Computed values

According to LDA, Cu2HgSnSe2Te2 (Fmm2) has a DOS within ~0.4 eV of EF of 0.183 states/eV per atom.

According to WC, Rh5Pt intermetallic (P4/mmm) has a DOS within ~0.4 eV of EF of 1.452 states/eV per atom.

At the mBEEF level, HfZr3Se6Te2 (P3m1) shows a DOS within ~0.4 eV of EF of 0.188 states/eV per atom.

At the GGA-PBEsol level, Hf2SnBi3 intermetallic (P-4m2) shows a DOS within ~0.4 eV of EF of 0.421 states/eV per atom and a highest Γ-point phonon frequency of the simulation cell of 184.8 cm^-1.